Computed values

anatase phase of TiO2, (101) film at +1% biaxial strain, space group C2/m, the ideal anatase cell's axes, single domain at 0 K and fixed strain | LDA (remark: the same calculation in r2SCAN+rVV10 missed its lab check) | Tr(ε_static)/3: 47.5 | out-of-plane static dielectric constant: 45.4 | total (electronic + ionic) dielectric constant along a: 49.7 | static dielectric tensor component εbb: 64.8 | c-axis static κ: 28.0